Computed values

| crystal | space group | case | method | result | experimental value |
|---|---|---|---|---|---|
| Ag3Cu4O8 | P-1 | (100) face, slab: large | r2SCAN | adsorption energy of F by r2SCAN 1.83 eV | - |
| CaSiF6 | R-3 | - | HSE06 | calculated least direct gap 10.19 eV | - |
| V5Te6 | C2/m | - | r²SCAN+rVV10 | density 6.40 g/cm³; energy above competing phases 41 meV/atom; cohesive energy 4.18 eV/atom | - |
| Te2SO7 | Pmn21 | - | r²SCAN+rVV10 | magnetic moment 0.00 μB/atom | - |
| Bi2O2S | Pnnm | - | r²SCAN+rVV10 | magnetic moment 0.00 μB/atom | - |
| Co19Ir5 | P-3m1 | - | r2SCAN | shear modulus 109 GPa; Young's modulus 281 GPa | - |
| La4MgNi | F-43m | (331) surface, no spin | PBEsol | surface energy 0.94 J/m2 | - |
| LaZnAsO | P6_3mc | - | HSE06 | calculated least direct gap 1.82 eV; calculated band gap with spin-orbit coupling 1.73 eV | LaZnAsO (P4/nmm): optical gap = 1.5 eV (direct allowed; weak absorption tail below 3 eV, assigned with bulk data and calculations, optical absorption); LaZnAsO (phase not stated): band gap = 1.5 eV (approximate) |